[DFT (r2SCAN)] SrAg2 [P6/mmm]: d_NN(Ag–Ag) = 2.75 Å, shortest Sr–Ag bond length = 3.42 Å
[DFT (r2SCAN)] Ba2Ga3Si2 [C2/m]: d_NN(Si–Si) = 2.39 Å, shortest Ga–Si bond length = 2.55 Å, shortest Ba–Si bond length = 3.35 Å
[DFT (r2SCAN)] Sr2CaPt7Al2 [R-3m]: shortest Pt–Al bond length = 2.49 Å, d_NN(Pt–Pt) = 2.78 Å, shortest Ca–Al bond length = 3.23 Å, shortest Sr–Pt bond length = 3.23 Å
[DFT (r2SCAN)] LaScIn2 [Fm-3m]: shortest La–In bond length = 3.26 Å, shortest Sc–In bond length = 3.26 Å
[r²SCAN+rVV10] C6H13NO4 [P2/c]: shortest H–N bond length = 1.04 Å, shortest C–H bond length = 1.09 Å, shortest H–O bond length = 1.21 Å, shortest C–O bond length = 1.23 Å
[DFT (r2SCAN)] ZrNiZn2 [Pmmn]: d_NN(Zn–Zn) = 2.48 Å, shortest Ni–Zn bond length = 2.55 Å, shortest Zr–Ni bond length = 2.68 Å
[r²SCAN+U] Li6NiBr8 [Fm-3m]: shortest Ni–Br bond length = 2.59 Å, shortest Li–Br bond length = 2.73 Å
[r²SCAN+rVV10] C11H10N2O6 [P-1]: shortest C–H bond length = 1.08 Å, shortest C–O bond length = 1.21 Å, shortest O–N bond length = 1.23 Å, d_NN(C–C) = 1.38 Å, shortest C–N bond length = 1.39 Å
[DFT (r2SCAN)] Mg5MnAg6 [Immm]: shortest Mn–Ag bond length = 2.82 Å, shortest Mg–Ag bond length = 2.83 Å
[r²SCAN+U] Cs2RbMnF6 [I4/m]: shortest Mn–F bond length = 1.87 Å, shortest Rb–F bond length = 2.67 Å, shortest Cs–F bond length = 3.22 Å
[DFT (r2SCAN)] Eu3Co2In15 [P4/mbm]: shortest Co–In bond length = 2.52 Å, d_NN(In–In) = 3.07 Å, shortest Eu–In bond length = 3.27 Å
[DFT (r2SCAN)] BaCu3V2O8(OH)2 [C2/m]: shortest O–H bond length = 1.01 Å, shortest V–O bond length = 1.68 Å, shortest Cu–O bond length = 1.88 Å, shortest Ba–O bond length = 2.71 Å
[DFT (r2SCAN)] NaInF3 [C2/m]: shortest In–F bond length = 2.07 Å, shortest Na–F bond length = 2.21 Å
[DFT (r2SCAN)] Ti2PtGa2 [P4/mbm]: d_NN(Ga–Ga) = 2.44 Å, shortest Pt–Ga bond length = 2.47 Å, shortest Ti–Ga bond length = 2.63 Å
[DFT (r2SCAN)] Ba3Cu2Ag4 [C2/m]: shortest Cu–Ag bond length = 2.63 Å, shortest Ba–Ag bond length = 3.44 Å
[r²SCAN+rVV10] Na4SrSb2 [R-3m]: shortest Na–Sb bond length = 3.02 Å, shortest Na–Sr bond length = 3.57 Å
[DFT (r2SCAN)] Sc2Fe2Co15 [R-3m]: d_NN(Co–Co) = 2.34 Å, d_NN(Fe–Fe) = 2.38 Å, shortest Sc–Co bond length = 2.84 Å
[DFT (r2SCAN)] CoNi2 [I41/amd]: d_NN(Co–Co) = 2.41 Å, shortest Co–Ni bond length = 2.43 Å, d_NN(Ni–Ni) = 2.45 Å
[DFT (r2SCAN)] ZrPd6Zn [P4/mmm]: shortest Pd–Zn bond length = 2.75 Å, d_NN(Pd–Pd) = 2.77 Å, shortest Zr–Pd bond length = 2.80 Å
[r²SCAN+rVV10] Cs2Na12Te7 [P-6]: shortest Na–Te bond length = 3.00 Å, shortest Cs–Te bond length = 3.92 Å
[DFT (r2SCAN)] KAg2F4 [C2/c]: shortest Ag–F bond length = 2.08 Å, shortest K–F bond length = 2.73 Å
[r²SCAN+U] TlFeF6 [P-31c]: shortest Fe–F bond length = 1.94 Å, shortest Tl–F bond length = 2.17 Å
[r²SCAN+rVV10] CsK3Tl2Br6 [C2/m]: shortest K–Br bond length = 3.20 Å, shortest Tl–Br bond length = 3.30 Å, shortest Cs–Br bond length = 3.49 Å
[DFT (r2SCAN)] Sr5CaMg [P4/mmm]: shortest Sr–Mg bond length = 3.60 Å, shortest Sr–Ca bond length = 4.13 Å